Calculated properties

* rhombohedral LiAgF₂ (R-3m, rhombohedral): GGA-PBEsol formation energy from the elements -1.94 eV atom⁻¹
* Ge3Si7 (R3m), +3% biaxial strain in the (0001) plane, other dimensions held: GGA-PBE elastic strain energy 22.73 meV atom⁻¹, average in-plane normal stress (+ tensile, − compressive) 5.392 GPa